| Compound | Method | Remark | Distance to the nearest Rh atom (at its lowest site) [Å] | Height above the clean surface's outermost atom (at its lowest site) [Å] | Bader charge (at its lowest site) [e] | Magnitude of its Hirshfeld spin moment (at its lowest site) [μB] |
|---|---|---|---|---|---|---|
| single Rh adatom on the Rh_0.75Zn_0.25 surface alloy on Rh(111) (alloyed in the top layer only) | DFT (PBEsol) | the added element's arrangement is assumed | 2.45 | 1.80 | -0.03 | 0.00 |